Simulation summary

Compound  Case  Theory  Si-O Wiberg bond order (bond to the leaving group)  IAO charge on the central Si atom [e]  IAO partial charge of the leaving oxygen atom [e]  Si-O Wiberg bond order (forming bond)
third transition state in the aqueous cleavage of the Si-O bond of SiF2-O in the ring SiF2O(SiH2O) (a cluster model of strained SiO2) by H3PO4  3 further explicit waters, etchant at 1 mol/L, associative path; at this point: Si-O forms and H transfer  ωB97M-V/SMD//B3LYP-D4  0.51  1.96  -1.01  0.10
first transition state in the aqueous cleavage of the Si-O bond of Si(OH)2-O in the ring Si(OH)2O(SiH2O)2 (a cluster model of strained SiO2) by H2PO4⁻  3 further explicit waters, etchant at 1 mol/L, associative path; at this point: Si-O forms  ωB97M-V/SMD//B3LYP-D4  0.69  1.89  -1.02  0.21